Calculated properties

Experiment gives CaSiO3 (amorphous) a refractive index of 1.628 (at 589 nm, glass). Experiment gives CaSiO3 (wollastonite, P-1) a size of the birefringence of 0.014 (single crystal, at 589 nm). Calculations on CaSiO3 (P21/c) with r2SCAN shifted to the HSE06 gap yield a long-wavelength refractive index of 1.67, an electronic contribution to the dielectric constant of 2.79, a 589 nm refractive index of 1.68, a Δn(λ → ∞) of 0.012, a birefringence (λ = 589 nm) of 0.012 and a νd of 67.

Calculations on La4NZn2 (No. 12) with r2SCAN yield a width of the energy range where the principal components of Re ε differ in sign of 0.00 eV and an average imaginary part of the interband relative permittivity (800–2500 nm) of 40.

With r2SCAN, we obtain for Mn3Pd4Pt (No. 65) a number of electrons in occupied 3d states per Mn atom of 5.4, a band center ε_3d − EF of occupied Mn states of -3.10 eV, a number of electrons in occupied 4d states per Pd atom of 9.4, a band center ε_4d − EF of occupied Pd states of -2.89 eV, a number of electrons in occupied 5d states per Pt atom of 9.2 and a band center ε_5d − EF of occupied Pt states of -2.87 eV.

With r2SCAN+rVV10, we obtain for Bi2Br8CuRb (No. 2) an energy above the hull (EAH) of 70 meV atom⁻¹, a cohesive energy of 2.71 eV per atom, a crystal density of 4.79 g/cm3 and a formation energy with SOC of -0.824 eV per atom.

With r2SCAN+rVV10, we obtain for thallium calcium chloride (No. 63) a volume per atom of 27.6 Å^3/atom.

Calculations on B4NiTi (No. 191) with r2SCAN yield an average imaginary part of the interband relative permittivity (800–2500 nm) of 39.

With r2SCAN, we obtain for HfMnP (No. 62) a Mn NQCC (absolute value) of 12.8 MHz, a frequency of the uppermost Mn NQR line of 3.49 MHz, an electric field gradient (EFG) Vzz at phosphorus nuclei of 1.74 ×10²¹ V/m² and an EFG asymmetry parameter η at the P site of 0.79.

With r2SCAN, we obtain for samsonite (Ag4MnS6Sb2) a separation of the two highest valence bands in the VBM spin channel of 0.07 eV.